Simulation summary

## GaB2N2Sb (space group Cm)
PET-OMAD-S (machine-learned potential) results
remark: without LO-TO splitting
highest optical phonon frequency at Γ: 1178 1/cm

## InScAl2O6 (space group P21/c)
MACE-MPA-0 (machine-learned potential) results
remark: without LO-TO splitting
highest optical phonon frequency at Γ: 756 1/cm

## B2NP (space group P3m1), ε_biax = +1% in the (11-20) plane
DFT-PBE results
remark: without LO-TO splitting
highest optical phonon frequency at Γ: 928 1/cm

## ordered Mg0.2Zn0.8O (space group I-4m2)
rigid-ion Morse (force field) results
remark: without LO-TO splitting
highest optical phonon frequency at Γ: 683 1/cm